monoclinic hafnium oxide in P2_1/c, titanium-on-hafnium substitution next to interstitial nitrogen, net spin 1 μB at charge -2 and 0 μB at charge -3, in a metastable form at charge -2
functional: HSE06
remark: one charge is never the lowest (negative U); the same atoms are lower as another defect; the host also self-traps holes; such energies were too low in their lab check
vertical emission energy for recombination of a valence band hole with the defect in charge state -3: 1.02 eV
vertical photoionisation energy for hole release from charge state -2: 4.48 eV

α-quartz silica, fluorine-on-oxygen substitution next to a magnesium-on-silicon substitution, net spin 1 μB at charge 0 and 0 μB at charge -1
functional: r2SCAN
remark: such energies were too low in their lab check
Eem^vert (e⁻ capture, initial q = 0): 4.28 eV
vertical photoionization energy for electron emission from charge state -1: 5.98 eV
vertical emission energy for recombination of a valence band hole with the defect in charge state -1: 0.62 eV
vertical photoionisation energy for hole release from charge state 0: 2.33 eV